According to MS-PBEl, SrZn3Si (I4mm, #107) has a formation energy of -0.26 eV per atom.

At the SCAN+rVV10 level, BaLaN4 (C2, #5) (remark: doubtful: it includes the strain energy of another functional's geometry) shows a formation energy of -0.94 eV per atom.